First-principles data

According to r²SCAN+rVV10, a Ge atom occupying a Ga lattice site in cadmium gallium tantalum phosphide (Cd$_2$GaTaP$_4$) in Pmm2, #25 (1/4 substitution) has a net spin magnetisation per cell of 1 μB and a maximum site-projected spin moment of 0.159 μB.
At the LDA level, the CsCl-type TmZn (110) surface (4.9 Å thin film) shows a net magnetic moment μ of 0.6 μB/atom.